Crystal & Space group & System & Theory & Result \\
\hline
Al$_{2}$PtRh$_{2}$IrMn$_{2}$ & P$\bar{4}$m2 & P-4m2 order with 67% unlike pairs & r²SCAN+rVV10 & calculated E$_{gap}$ 0.00 eV \\
Y2Ni2O7 & Fd-3m & - & LDA+U & calculated lowest direct bandgap 0.760 eV \\